DFT results

| compound | system | method | remark | relative energy of the two-OH form (intact molecule taken as zero) [eV] |
|---|---|---|---|---|
| one added water molecule (whole or as two hydroxyls) in amorphous In-Ga oxide (In:Ga = 3:1) | at a site beside a void where it rests at charge 0 as two hydroxyls, with O bonded to Ga at 2.17 Å, In at 2.21 Å, In at 2.29 Å, and O bonded to In at 2.16 Å, In at 2.19 Å, In at 2.35 Å | DD-PBE0 | a learned potential made the glass; not checked against measurements, and a related check on crystals missed; one site in one model | -1.47 |